| Compound | Symmetry | Method | Calculated band-gap energy [eV] |
|---|---|---|---|
| Hf3P2S3 | P-62m, hexagonal | revPBE | 0.0 |
| Al2B3N2P3 | Cm, monoclinic | vdW-DF-cx | 0.0 |